Calculated properties

With DFT (PBEsol), we obtain for Hf3Zr3As3PN2 in Cm, monoclinic a mean density of states in a window of roughly ±0.4 eV centred on EF of 0.164 states/eV per atom, a shear modulus (VRH average) of 106.2 GPa, a Young's modulus (Voigt–Reuss–Hill average) of 262.6 GPa, a highest Γ-point phonon frequency of the simulation cell of 458.2 cm-1, a ΔH_mix relative to HfZrAsP (R3m) and HfZrAsN (R3m) of 48.49 meV per atom and a Poisson's ratio (Voigt–Reuss–Hill average) of 0.236.
Calculations on Zr2VWCo2Si4 in C222, orthorhombic with mBEEF yield a mean density of states in a window of roughly ±0.4 eV centred on EF of 0.607 states/eV per atom, a near-EF spin polarization of 5.05 % and a largest on-site spin moment of 1.404 μB.